Compound & Space group & System & Method & Computed energy band gap [eV] \\
\hline
Ce2N2Se & P-3m1 & (10-11) surface, 15.1 Å film & r²SCAN+D3(BJ)-ATM & 1.11 \\
MgBeZnTe3 & P3m1 & (11-20) surface, 6.4 Å film & PBEsol & 1.60 \\
ordered SrS0.2Se0.8 & I4/mmm & (100)-oriented surface, 6.5 Å thick film & HSE06 & 1.84 \\
ordered In0.5Ga0.5S0.25Te0.75 & R3m & (11-20)-oriented surface, 4.1 Å thick film & HISS & 1.22 \\
ordered Sn0.5Ge0.5O2 & Cmmm & - & HSE06 & 3.05 \\
BaBe2N2 & I4/mcm & - & HSE06 & 2.34 \\
PtAl2 & - & slab cut parallel to the (311) plane, ca. 7 Å thick, outermost aluminum exchanged for nickel & HISS & 0.00 \\
Nb5Cu & P4/mmm & (110)-oriented surface, 7.0 Å thick film & HSE06 & 0.00 \\
Pd3In & Pmmn & (100)-oriented surface, 9.2 Å thick film & HSE06 & 0.00 \\
Mg4Pt2Ag & R-3m & (10-11)-oriented surface, 11.5 Å thick film & PBEsol & 0.00 \\
La2IrPd & Fm-3m & (110)-oriented surface, 10.1 Å thick film & HSE06 & 0.00 \\
Sc2InN & P63/mmc & (10-10) surface, 14.0 Å film & HSE06 & 0.00 \\
Cu5GaAl2 & I4/mmm & (100)-oriented surface, 10.5 Å thick film & r2SCAN & 0.00 \\
CaMgCu2P2 & P-3m1 & (11-20) surface, 5.9 Å film & LDA & 0.00 \\
ZrNbSb & I4/mmm & - & AM05 & 0.00 \\
Ag2CuSnSe4 & I-42m & (100)-oriented surface, 11.4 Å thick film & r²SCAN+D3(BJ) & 0.00 \\